[DFT (PBEsol)] TiMo₂Ir (F4̄3m), on the lattice of TiMo2Al: phonon-limited resistivity at 300 K = 54.2 μΩ cm
[DFT (PBEsol)] WRu₃ (Pm3̄m): phonon-limited resistivity at 300 K = 10.3 μΩ cm
[r2SCAN meta-GGA] RuCu₂Al₃ (P3̄m1): phonon-limited resistivity at 300 K = 10.7 μΩ cm
[DFT (PBEsol)] Ca₃Al₄Zn₂ (P6̄2m): phonon-limited resistivity at 300 K = 24.1 μΩ cm
[r2SCAN meta-GGA] NbLiCu₄ (F4̄3m): phonon-limited resistivity at 300 K = 60.4 μΩ cm
[r2SCAN meta-GGA] PtPd₂Zn (Pmmm): phonon-limited resistivity at 300 K = 13.7 μΩ cm
[DFT (PBEsol)] Zr₃C₂ (R3̄c): phonon-limited resistivity at 300 K = 48.4 μΩ cm
[DFT (PBEsol)] CaAuSi (Pmma): phonon-limited resistivity at 300 K = 18.3 μΩ cm
[DFT (PBEsol)] Ti₂HfSn (Cmcm), on the lattice of Ti2TaSn: phonon-limited resistivity at 300 K = 44.5 μΩ cm
[r2SCAN meta-GGA] TaTiMo₂P₄ (Amm2): phonon-limited resistivity at 300 K = 33.7 μΩ cm
[r2SCAN meta-GGA] ScGa₃Al₂ (P3̄m1): phonon-limited resistivity at 300 K = 19.0 μΩ cm
[r2SCAN meta-GGA] hexagonal close-packed zirconium, +3% shear strain between [11-20] and [0001]: phonon-limited resistivity at 300 K = 44.8 μΩ cm; vs lab value: unstrained Zr (P63/mmc): resistivity 42.9 μΩ cm (298 K)
[DFT (PBEsol)] WRu₂Pt (P4/mmm): phonon-limited resistivity at 300 K = 10.4 μΩ cm
[DFT (PBEsol)] Ir₃ZnGa₂ (P4/mmm): phonon-limited resistivity at 300 K = 4.0 μΩ cm
[r2SCAN meta-GGA] Ru3ZnAl4 (Pmmm): phonon-limited resistivity at 300 K = 11.1 μΩ cm
[DFT (PBEsol)] RuIr₃ (I4/mmm): phonon-limited resistivity at 300 K = 5.4 μΩ cm